Calculations on orthorhombic Li2MgF4 in Cmmm, orthorhombic with rev-vdW-DF2 yield a calculated band gap of 7.7 eV. With r²SCAN+rVV10, we obtain for tetragonal Y2HS2 in P4/nmm, tetragonal an enthalpy of formation of -1.9 eV per atom. Calculations on monoclinic TlTaBr6 in C2/c, monoclinic with r²SCAN+rVV10 yield a volume of 30 Å³ per atom. Calculations on cubic TiOsIrGa in F-43m, cubic with r2SCAN yield a volume of 14 Å³ per atom. With r²SCAN+rVV10, we obtain for monoclinic vanadyl phosphate in C2/m, monoclinic a density of 3.14 g cm⁻³ and a cohesive energy E_c of 5.68 eV per atom. Calculations on cubic LiLa2Rh in Fm-3m, cubic with isotropic Eliashberg theory in PBEsol yield an isotropic Migdal–Eliashberg critical temperature of 6.5 K. With linear response in PBEsol, we obtain for fluorite-type PtSn2 a λ of 0.35. Calculations on cubic thorium monotelluride in Fm-3m, cubic with r2SCAN yield a total magnetic moment per atom of 0.0 μ_B/atom. Calculations on trigonal KGeSiH in P3m1, trigonal with r2SCAN yield an enthalpy of formation of -0.1 eV per atom. With r2SCAN, we obtain for Li2TcN3 in C2/m an enthalpy of formation of -0.2 eV per atom. Calculations on BaO in P4/nmm with a calculation of effective masses (r²SCAN on HSE06's structure, without spin-orbit coupling) yield an effective hole mass m_h* along the direction of smallest mass of 1.537 mₑ, an effective hole mass m_h* along the direction of largest mass of 3.606 mₑ and a vertical energy spacing from the valence band edge to the next band below of 0.67 eV. Calculations on cubic K2CoTlH6 in Fm-3m, cubic with PBE yield a density of 4.26 g cm⁻³, a formation energy ΔE_cp relative to the most competing phases of -27 meV atom⁻¹ and a cohesive energy E_c of 2.35 eV per atom. With r2SCAN, we obtain for monoclinic RbVB2O6 in Cc, monoclinic a max. k_t² of 7.3 %, a highest longitudinal piezoelectric charge constant of 19.2 pC/N, a highest longitudinal piezoelectric stress constant of 0.51 C/m², a max. clamped-film piezoelectric constant e31,f of 0.39 C/m², a maximum longitudinal piezoelectric voltage coefficient of 357.0 mV m/N and a (e31,f²/ε)_max of 3.1 GPa. Calculations on tetragonal platinum(II) oxide in P42/mmc, tetragonal with PBE yield a total magnetic moment per atom of 0.0 μ_B/atom. Calculations on orthorhombic TlAgSe in Pnma, orthorhombic with r2SCAN yield a high-frequency dielectric constant of 13.12, a lowest optical phonon frequency ω_opt(Γ) of 22 cm^-1 and an ω_max(Γ) with LO–TO splitting of 155 cm^-1. Calculations on cubic lead bromide in Fm-3m, cubic with r2SCAN yield a density of 6.09 g cm⁻³ and a cohesive energy E_c of 2.86 eV per atom. Measurements on PbBr2 (Pnma) find a cohesive energy of 2.42 eV per atom (heats of formation). Measurements on PbBr2 (orthorhombic, Pnma) find a density of 6.69 g/cm³ (298 K). With r²SCAN+rVV10, we obtain for orthorhombic BaSrSnSeS3 in Ama2, orthorhombic a volume of 30 Å³ per atom. Calculations on La2N in R-3m with PBEsol yield an enthalpy of formation of -0.9 eV per atom. With HSE06, we obtain for orthorhombic Ra3Ga2N4 in Pnna, orthorhombic a calculated direct band gap of 2.04 eV. Calculations on trigonal LiYSe2 in P3m1, trigonal with r²SCAN+rVV10 yield a shear modulus μ of 12.9 GPa and an E of 35.1 GPa. With r2SCAN, we obtain for orthorhombic Ga2GeP2 in Imm2, orthorhombic an enthalpy of formation of -0.4 eV per atom. Calculations on tetragonal copper zinc silicon selenide in I-42m, tetragonal with r2SCAN yield a volume of 21 Å³ per atom. With r2SCAN, we obtain for Ba2MgMoN4 in P21 a calculated Kane energy E_P of the lowest direct interband transition of 0.28 eV. With r2SCAN, we obtain for hexagonal ZrNbRh6 in P63/mmc, hexagonal a total magnetic moment per atom of 0.0 μ_B/atom. With r²SCAN+D4, we obtain for rock-salt germanium selenide a density of 5.75 g cm⁻³ and a formation energy ΔE_cp relative to the most competing phases of 84 meV atom⁻¹. Experimentally, GeSe (Pnma) has a density of 5.6 g/cm³. Calculations on InGaS2 in I4/mcm with rev-vdW-DF2 yield a calculated direct band gap of 0.50 eV. Calculations on LaRhGe2 in Cmcm with r2SCAN yield a volume of 21 Å³ per atom. With r2SCAN, we obtain for rhombohedral Na2MoO3(TeO3) in R3, rhombohedral a density of 4.41 g cm⁻³ and a cohesive energy E_c of 4.54 eV per atom. Calculations on Y2Se3Br in Immm with rev-vdW-DF2 yield a density of 4.91 g cm⁻³. With HSE06, we obtain for monoclinic Cs3BAs2 in C2/c, monoclinic a calculated direct band gap of 2.39 eV. Calculations on tetragonal TiWOs in P4mm, tetragonal with r2SCAN yield a density of 15.44 g cm⁻³, a cohesive energy E_c of 7.32 eV per atom and a density of states at the Fermi energy of 0.291 per eV per atom. Calculations on orthorhombic magnesium orthoborate in Pnnm, orthorhombic with G0W0@r²SCAN yield a calculated spin-orbit-corrected G0W0 minimum direct gap of 9.29 eV and a calculated direct QP gap minus fundamental QP gap (G_0W_0, SOC included) of 0.36 eV.